Simulation summary

At the LDA level, rhombohedral potassium rhodium fluoride (KRhF₆) [#148] (under 20 GPa) shows a density of states N(E) averaged over approximately EF ± 0.2 eV of 0.620 states/eV per atom, a spin polarization ratio near the Fermi energy of -91.76 % and a maximum atom-resolved spin moment of 1.058 Bohr magnetons.